At the r²SCAN with HSE06 band edges level, a Si interstitial (Si_i) in Al7BN8 [Cm, No. 8] (ordered alloy, under the most favorable growth conditions for the defect, Δμ_Si = 0 eV relative to the elemental phase) (remark: a lower state may be missing; an unsure finite-size correction; not checked against measurements) shows an energy of formation for net charge +3 with the electron chemical potential at the VBM of -4.68 eV.
At the harmonic transition-state theory on rev-vdW-DF2 level, the CH2CHC* + O* → CHCHC* + OH* step on the (111) surface of Pt (remark: this method missed its lab check on barriers) shows a log10 k_fwd (s⁻¹ per site, unit coverages) at 200 °C of -0.1, a log10 k_fwd (s⁻¹ per site, unit coverages) at 300 °C of 2.2, a log10 k_fwd (s⁻¹ per site, unit coverages) at 400 °C of 3.8 and a log10 of the reverse reaction rate per site in s⁻¹ at unit coverages and 300 °C of 5.2.
At the rev-vdW-DF2 on r²SCAN+rVV10 geometries level, the reaction Hf-O + NH3 → Hf-NH2 + H-O of one molecule with one Hf-O bond in vitreous Hf2Si2O5N2 (attack on Hf (linked to 5 O, 1 N) with O leaving (linked to 1 Si, 2 Hf, at 84° and 131° to the breaking bond), for one representative linkage of 2.03 Å) (remark: barely checked against measurements; a learned potential made the glass; other bonds change too; probably about 0.2 eV too low, to judge by coupled cluster on molecules; the search is unsure in glasses with a metal; includes the molecule's move from another atom, where it may react more easily; the attacked bond doesn't fully break) shows an energy barrier relative to the most stable pre-reaction complex at the bond of 1.64 eV.
According to optB88-vdW//rev-vdW-DF2, NH3* + F* -> NH2* + HF* on Al/Cu-terminated θ CuAl2 (101) (remark: the same calculation in rev-vdW-DF2 missed its lab check; a lower minimum lies just before the saddle) has an Ea relative to separately adsorbed reactants of 1.36 eV.
According to HSE06, an O vacancy with added H and OH near the interface of GeO2 on Ge(001) (0.4 Å into the amorphous GeO2 from interface 1) (remark: one site in one model; a lower structure may be missing; not checked against measurements) has an E_pass with H2 and O2 molecules, EF at midgap of Ge, negative means exothermic of -3.30 eV and a passivation reaction energy (negative if exothermic) from H2O (Fermi level at mid-gap of Ge) of -0.68 eV.
According to r²SCAN, a N-on-O substitution adjacent to a H interstitial (N_O–H_i) in indium gallium zinc oxide InGaZnO4 [P2/m, No. 10] (cation-ordered model, O sublattice site surrounded by 2 Ga + 2 Zn at 2.03 Å on average, spin moment 1 μB at charge +1 and 0 μB at charge 0, higher-energy local minimum at charge 0) (remark: one charge is never the lowest (negative U); the pair isn't bound at some charges) has a mass-weighted lattice relaxation ΔQ between the +1 and 0 charge states of 4.28 amu^½ Å and a maximum ionic displacement between the +1 and 0 charge states of 0.35 Å.
At the PBEsol ΔSCF on r²SCAN+rVV10 geometries level, an N atom (bonded to 2 C and Ta; N-C 1.45 Å, N-Ta 2.08 Å) of intact adsorbed Ta(NMe2)5 on adsorbate-free Ir(111) (at a coverage of 0.98/nm²) (remark: not checked against measurements; partly dissociated, with a bond stretched by over 18%; the hole is probably overscreened in this small cell; a charge-transfer final state, so the main line may lie higher) shows a core-level N 1s binding-energy shift (relative to N bonded to 2 C and Ta in gaseous Ta(NMe2)5, a mean over 5 such atoms, after adding the adsorbate-free surface's work function) of 0.44 eV.
At the r²SCAN on r²SCAN+rVV10 geometries level, intact adsorbed CH2 on bare α-Al2O3(0001) (coverage 0.73 per nm²) shows a vacuum level with the adsorbate relative to that of the adsorbate-free surface of 0.02 eV.
At the one-shot HSE06 on r²SCAN+rVV10 orbitals and geometries level, a substrate-free film of 2 cation layers cut parallel to (0001) from a wurtzite-type AlN crystal (P63mc) (2×2 surface unit cell, area 33 Å², 3 F⁻ added to the positively charged face and an equal number of H⁺ to the negatively charged face) (remark: not checked against measurements; sensitive to the arrangement of H; the k-mesh can miss a band edge) shows an ionization potential of the positively poled surface of 7.63 eV, an electron affinity of the positive polar surface of 3.81 eV and an electron affinity χ of the negatively poled surface of 0.73 eV.
According to RPBE//r²SCAN+rVV10, H-terminated Si0.5Ge0.5(100)-(2×1) (one H per dimer atom) after adsorption of 19.6 O atoms/nm² (1.23 nm² supercell) (remark: a rebuilt layer, which a real surface needn't reach; one random arrangement of the alloy; r2SCAN+rVV10 missed its lab check on level shifts) has a shift of the vacuum level from the unmodified surface, relative to the potential deep in the slab of 0.31 eV.
According to HSE06 ΔSCF on r²SCAN geometries, a C-on-P substitution adjacent to an O-on-P substitution (C_P–O_P) in indium phosphide InP (charge 0, atom: O with 3 In at 2.21 Å, part of the defect) (remark: such values missed their lab check; one k-point can split like atoms by about 0.3 eV) has a ΔEB(O 1s) relative to O_P (q = +1) of -0.68 eV.
At the r²SCAN level, cleavage on the (100) plane of Si2N2O [Cmc21] (sinoite structure, axes c < b < a, a cut that shares one atomic plane's atoms between the two sides, with O outermost on both sides) shows a longitudinal stiffness coefficient C_nnnn along the plane normal n of 325 GPa.